First-principles data

Compound; Symmetry; System; Theory; Remark; Result
PdPt₃Te₇Se; P1; -; PBEsol; doubtful: differences from other cells or methods may come from unequal k-meshes, smearings or other settings; "Hill shear modulus 32.93 GPa; polycrystalline Young's modulus (Hill) 89.45 GPa"
Mn4Fe3Ni5; Cm; Pd substituting for Ni (site 5 of 5), 1 in 15; r2SCAN+rVV10; not the ground state; "DOS near EF (about ±0.4 eV) 0.634 states/eV per atom; spin polarisation near the Fermi level -53.09 %; cell spin magnetic moment 81.4 μB; max. atomic spin moment ms 3.721 μB"